DFT results

formula, method, remark, activation barrier from the adsorbed reactant [eV]
CH2OH(a) → CHOH(a) + H(a) on the Ru(10-15) facet, rev-vdW-DF2, this method missed its lab check, 0.47